First-principles data

Q: What does ωB97M-V//PBE0-D3(BJ) give for the gas-phase reaction Sr(OtBu)2 → Sr(OH)(OtBu) + Me2C=CH2 (remark: not checked against measurements)?
A: The activation enthalpy at 298 K (one step) is 252.9 kJ/mol, the Gibbs energy of activation at 298 K and 1 bar (one step) is 255 kJ/mol, the Gibbs energy of activation at 500 K and 1 bar (one step) is 256 kJ/mol and the Gibbs energy of activation at 700 K and 1 bar (one step) is 258 kJ/mol.

Task: estimate the ωB97M(2)//PBE0-D3(BJ) result for the gas-phase reaction TiEt4 + H2O → TiEt3(OH) + C2H6 (remark: not checked against measurements; the barrier from the reactants' complex may be much higher).
Answer: activation enthalpy at 298 K (one step, from separated reactants) 4.7 kJ/mol

Q: What does CCSD(T)//PBE0-D3(BJ) give for the gas-phase reaction Ge(NMe2)4 → GeH(NMe2)3 + MeN=CH2 (remark: not checked against measurements)?
A: The activation enthalpy at 298 K (one step) is 311.2 kJ/mol.

Task: estimate the CCSD(T)//PBE0-D3(BJ) result for the gas-phase reaction In(iBu)3 → InH(iBu)2 + Me2C=CH2 (remark: not checked against measurements).
Answer: activation enthalpy at 298 K (one step) 125.9 kJ/mol

Q: What does r²SCAN-D4//PBE0-D3(BJ) give for the gas-phase reaction Zn(NEtMe)2 + NH3 → Zn(NH2)(NEtMe) + HNEtMe (remark: not checked against measurements; the saddle lies below the separated products; the barrier from the reactants' complex may be much higher)?
A: The activation enthalpy at 298 K (one step, from separated reactants) is -7.7 kJ/mol.

Task: estimate the ωB97M(2)//PBE0-D3(BJ) result for the gas-phase reaction Hf(NHtBu)4 → Hf(NH2)(NHtBu)3 + Me2C=CH2 (remark: not checked against measurements).
Answer: activation enthalpy at 298 K (one step) 294.1 kJ/mol

Task: estimate the CCSD(T)//ωB97X-D3(BJ) result for the vapor-phase ligand metathesis of BBr3 with SiH2Cl2 giving BBr2Cl and SiH2BrCl (remark: not checked against measurements; its basis overbinds saddles with such heavy atoms, so the barrier is probably too low).
Answer: activation enthalpy at 298 K (from separated reactants, singlet path) 111.3 kJ/mol

Task: estimate the ωB97M-V//ωB97X-D3(BJ) result for the gas-phase metathesis of Zn(CH3)2 with SiH3N(CH3)2 to form Zn(N(CH3)2)(CH3) and SiH3CH3 (remark: not checked against measurements).
Answer: activation enthalpy at 298 K (from separated reactants, singlet path) 79.6 kJ/mol

Task: estimate the ωB97M-V//PBE0-D3(BJ) result for the gas-phase reaction Ti(C5Me5)(NMe2)3 → Ti(C5Me5)H(NMe2)2 + MeN=CH2 (remark: not checked against measurements).
Answer: activation enthalpy at 298 K (one step) 200.4 kJ/mol, Gibbs energy of activation at 298 K and 1 bar (one step) 206 kJ/mol, Gibbs energy of activation at 500 K and 1 bar (one step) 209 kJ/mol and Gibbs energy of activation at 700 K and 1 bar (one step) 211 kJ/mol

Q: What does PBE0-D3(BJ) give for the gas-phase reaction Si(OMe)4 + NH3 → Si(NH2)(OMe)3 + MeOH (remark: not checked against measurements; the barrier from the reactants' complex may be much higher)?
A: The activation enthalpy at 298 K (one step, from separated reactants) is 105.9 kJ/mol and the activation entropy at 298 K and 1 bar (one step, from separated reactants) is -166 J/(mol K).

Q: What does ωB97M-V give for the gas-phase reaction MoBr4 + H2 → MoHBr3 + HBr (remark: not checked against measurements; oxidative addition wasn't searched)?
A: The activation enthalpy at 298 K (one step, from separated reactants) is 120.9 kJ/mol, the Gibbs energy of activation at 298 K and 1 bar (one step, from separated reactants) is 151 kJ/mol, the Gibbs energy of activation at 500 K and 1 bar (one step, from separated reactants) is 171 kJ/mol, the Gibbs energy of activation at 700 K and 1 bar (one step, from separated reactants) is 192 kJ/mol and the activation entropy at 298 K and 1 bar (one step, from separated reactants) is -100 J/(mol K).

Task: estimate the CCSD(T)//ωB97X-D3(BJ) result for the homogeneous gas-phase protolytic reaction between SiHCl3 and HCl producing SiCl4 and H2 (remark: the same calculation in ωB97M-V missed its lab check on activation energies).
Answer: activation enthalpy at 298 K (from separated reactants, singlet path) 187.4 kJ/mol

Q: What does r²SCAN-D4//PBE0-D3(BJ) give for the gas-phase reaction W(NEt2)6 + H2O → W(NEt2)5(OH) + HNEt2 (remark: not checked against measurements; the barrier from the reactants' complex may be much higher)?
A: The activation enthalpy at 298 K (one step, from separated reactants) is 212.5 kJ/mol.

Task: estimate the PBE0-D3(BJ) result for the gas-phase reaction Ti(OtBu)4 → Ti(OH)(OtBu)3 + Me2C=CH2 (remark: not checked against measurements).
Answer: activation enthalpy at 298 K (one step) 221.3 kJ/mol and activation entropy at 298 K and 1 bar (one step) 6 J/(mol K)

Task: estimate the PBE0-D3(BJ)//ωB97X-D3(BJ) result for the reaction of Al(CH3)2Cl with SiH4 to form Al(SiH3)(CH3)2 and HCl in the gas phase (remark: not checked against measurements; the saddle lies below the separated products).
Answer: activation enthalpy at 298 K (from separated reactants, singlet path) 141.1 kJ/mol

Task: estimate the ωB97M(2)//PBE0-D3(BJ) result for the gas-phase reaction AsH2(NiPr2) → AsH3 + iPrN=CMe2 (remark: not checked against measurements).
Answer: activation enthalpy at 298 K (one step) 255.5 kJ/mol

Q: What does rev-vdW-DF2//PBE0-D3(BJ) give for the gas-phase reaction Al(EtCp) → Al(CH3) + cyclo[C(CH2)CHCHCHCH] (remark: the same calculation in ωB97M-V missed its lab check on main-group barriers; the saddle lies below the separated products)?
A: The activation enthalpy at 298 K (one step) is 224.0 kJ/mol.

Task: estimate the r²SCAN-D4//PBE0-D3(BJ) result for the gas-phase reaction AlH3 + H2S → AlH2(SH) + H2 (remark: not checked against measurements; the barrier from the reactants' complex may be much higher).
Answer: activation enthalpy at 298 K (one step, from separated reactants) -28.1 kJ/mol

Task: estimate the CCSD(T)//PBE0-D3(BJ) result for the gas-phase reaction Ir(MeCp)(C2H4)2 + NH3 → Ir(NH2)(C2H4)2 + MeCpH (remark: not checked against measurements; the saddle lies below the separated products; the barrier from the reactants' complex may be much higher).
Answer: activation enthalpy at 298 K (one step, from separated reactants) 157.4 kJ/mol

Q: What does CCSD(T)//ωB97X-D3(BJ) give for the homogeneous gas-phase protolytic reaction between InF3 and HCOOH producing In(HCOO)F2 and HF (remark: the same calculation in ωB97M-V missed its lab check on activation energies; the saddle lies below the separated products; its basis overbinds saddles with such heavy atoms, so the barrier is probably too low)?
A: The activation enthalpy at 298 K (from separated reactants, singlet path) is -101.4 kJ/mol.

Q: What does PBE0-D3(BJ)//ωB97X-D3(BJ) give for the gas-phase reaction MoCl5 + Si(CH3)(OSiH3)3 → Mo(CH3)Cl4 + SiCl(OSiH3)3 (second reactant: a molecular model of a methyl; surface modeled: a low-k organosilicate) (remark: not checked against measurements)?
A: The activation enthalpy at 298 K (from separated reactants, doublet path) is 136.7 kJ/mol.

Q: What does PBE0-D3(BJ) give for the gas-phase reaction HfCp2Cl2 + H2O → HfCp2Cl(OH) + HCl (remark: not checked against measurements; the saddle lies below the separated products; the barrier from the reactants' complex may be much higher)?
A: The activation enthalpy at 298 K (one step, from separated reactants) is 24.1 kJ/mol and the activation entropy at 298 K and 1 bar (one step, from separated reactants) is -158 J/(mol K).

Task: estimate the ωB97M-V//PBE0-D3(BJ) result for the gas-phase reaction AlH2(SMe) → AlH + MeSH (remark: not checked against measurements; the program warned about an electronic state).
Answer: activation enthalpy at 298 K (one step) 268.9 kJ/mol, Gibbs energy of activation at 298 K and 1 bar (one step) 268 kJ/mol, Gibbs energy of activation at 500 K and 1 bar (one step) 267 kJ/mol and Gibbs energy of activation at 700 K and 1 bar (one step) 266 kJ/mol

Task: estimate the ωB97M-V//PBE0-D3(BJ) result for the gas-phase reaction ZrCp2Cl2 + HF → ZrCp2FCl + HCl (remark: not checked against measurements; the barrier from the reactants' complex may be much higher).
Answer: activation enthalpy at 298 K (one step, from separated reactants) 9.8 kJ/mol, Gibbs energy of activation at 298 K and 1 bar (one step, from separated reactants) 56 kJ/mol, Gibbs energy of activation at 500 K and 1 bar (one step, from separated reactants) 87 kJ/mol and Gibbs energy of activation at 700 K and 1 bar (one step, from separated reactants) 119 kJ/mol

Q: What does ωB97M-V//PBE0-D3(BJ) give for the gas-phase reaction Ti(OiPr)4 → TiH(OiPr)3 + Me2CO (remark: not checked against measurements; the saddle lies below the separated products)?
A: The activation enthalpy at 298 K (one step) is 184.9 kJ/mol, the Gibbs energy of activation at 298 K and 1 bar (one step) is 184 kJ/mol, the Gibbs energy of activation at 500 K and 1 bar (one step) is 182 kJ/mol and the Gibbs energy of activation at 700 K and 1 bar (one step) is 180 kJ/mol.

Q: What does ωB97M-V//ωB97X-D3(BJ) give for WCl5 + (CH3)3CNH2 → W((CH3)3CNH)Cl4 + HCl (protonolysis, gas phase) (remark: this method missed its lab check on activation energies; strong spin-orbit coupling is left out)?
A: The activation enthalpy at 298 K (from separated reactants, doublet path) is 10.2 kJ/mol.

Q: What does PBE0-D3(BJ) give for the gas-phase reaction Si(CH3)3(OCH(CH2N(CH3)2)(CH3)) → CH3N(CH3)CH2C(CH3)O + SiH(CH3)3 (remark: the same calculation in ωB97M-V missed its lab check on main-group barriers)?
A: The activation enthalpy at 298 K (one step) is 277.8 kJ/mol and the activation entropy at 298 K and 1 bar (one step) is -12 J/(mol K).

Task: estimate the ωB97M(2)//PBE0-D3(BJ) result for the gas-phase reaction MoF6 + H2O → MoF5(OH) + HF (remark: not checked against measurements; the barrier from the reactants' complex may be much higher).
Answer: activation enthalpy at 298 K (one step, from separated reactants) 67.7 kJ/mol

Q: What does ωB97M-V//ωB97X-D3(BJ) give for the gas-phase abstraction IrH(CO)4 + H → Ir(CO)4 + H2 (remark: this method missed its lab check on activation energies; strong spin-orbit coupling is left out)?
A: The activation enthalpy at 298 K (from separated reactants, doublet path) is 4.4 kJ/mol.

Q: What does PBE0-D3(BJ) give for the gas-phase reaction SiH3(NiPr2) + H2O → SiH2(NiPr2)(OH) + H2 (remark: not checked against measurements; the barrier from the reactants' complex may be much higher)?
A: The activation enthalpy at 298 K (one step, from separated reactants) is 122.2 kJ/mol and the activation entropy at 298 K and 1 bar (one step, from separated reactants) is -164 J/(mol K).

Task: estimate the r²SCAN-D4//PBE0-D3(BJ) result for the gas-phase reaction Ge(nPr)Cl3 → GeHCl3 + propene (remark: not checked against measurements).
Answer: activation enthalpy at 298 K (one step) 309.1 kJ/mol

Task: estimate the r²SCAN-D4//PBE0-D3(BJ) result for the gas-phase reaction TaF4(NEtMe) → TaHF4 + MeN=CHMe (remark: not checked against measurements; the saddle lies below the separated products).
Answer: activation enthalpy at 298 K (one step) 159.7 kJ/mol